First-principles data

With revPBE, we obtain for RuIr2VO8 [Cmm2] (using the RuIr2NbO8 cell parameters) a DOS within ~0.4 eV of EF of 0.570 states/eV per atom, a spin polarisation of the electronic states near the Fermi level of 14.87 % and a largest atomic spin magnetic moment of 0.818 μ_B. Calculations on VP2O7 [P2_1/c] (under biaxial strain of -2.4% in the (001) plane, other dimensions fixed) with DFT-PBEsol (remark: doubtful) yield a DOS within ~0.4 eV of EF of 0.316 states/eV per atom and a spin polarisation of the electronic states near the Fermi level of 99.65 %. Calculations on WMnCo2P2 [Pmn2_1] (under biaxial strain of +3% in the (100) plane, other dimensions fixed) with DFT-PBEsol yield a DOS within ~0.4 eV of EF of 0.725 states/eV per atom, a spin polarisation of the electronic states near the Fermi level of 2.70 %, a largest atomic spin magnetic moment of 2.957 μ_B, a strain energy of 31.69 meV per atom and a mean in-plane stress σ∥ (positive = tensile) of 13.77 GPa. With DFT-r2SCAN, we obtain for TaNb4VN6 [P-6] (+2% uniaxial strain along [1-100], other dimensions held) a DOS within ~0.4 eV of EF of 0.197 states/eV per atom, a strain energy of 6.553 meV per atom and a σ_uniaxial (tensile > 0) of 9.751 GPa.